Simulation summary

Formula  System  Theory  Remark  Segregation energy from a substitutional site in bulk Ir (negative if bound) [eV]
Sn at the Σ3 symmetric tilt boundary with (111) boundary plane and [1-10] tilt axis in fcc Ir  solute on the Ir site 2.2 Å away from the interface plane, boundary area of 0.77 nm² per solute atom  DFT (r2SCAN)  this method missed its lab check  -0.10